We ran HSE06+D3 on HfSn3S4Se4 (Cm) and found that its volume is 25 Å^3/atom. When a (101)-oriented tetragonal HfO2 surface (5.8 Å slab) is calculated with HISS+SOC, the CBM depth below vacuum is 1.5 eV. In experiments on HfO2 (phase not stated), the electron affinity is 2.7 eV. When a neutral gallium antisite on the indium site in GaInMgTe4 (I-4, No. 82) (35-atom simulation cell, with respect to the elemental phases) is calculated with PBEsol, the E_f is 0.0 eV. We ran r2SCAN on a neutral lanthanum vacancy (site 2 of 2) in As4La2ScZr (P2/m, No. 10) (32-atom simulation cell, with respect to the elemental phases) and found that its E_f is 4.7 eV.